Calculated properties

HfO8TiW2 (Cmmm), uniaxially strained by +1% along [001] by r²SCAN -> first-shell Hf bond distance (max.) 2.138 Å, mean transverse normal strain -0.303 %
HfO6Pb2Sn (Pmm2), under biaxial strain of -1% in the (010) plane by r²SCAN -> first-shell Hf bond distance (max.) 2.125 Å, ε_zz (z normal to the (010) plane) 0.745 %
Hf2O8TiW (C2/m), under biaxial strain of +0.8% in the (010) plane by GGA-PBE -> first-shell Hf bond distance (max.) 2.124 Å, ε_zz (z normal to the (010) plane) -0.610 %
Hf5N2Sc2Zr (Amm2) by GGA-PBEsol -> first-shell Hf bond distance (max.) 2.353 Å